Calculated properties

Pt2Ni [P-3m1], (0001) surface, 12.9 Å film by DFT-PBEsol → average nearest-neighbor distance 2.575 Å, vertical distance between the film's topmost and bottommost nuclei 10.56 Å, shortest interatomic distance 2.573 Å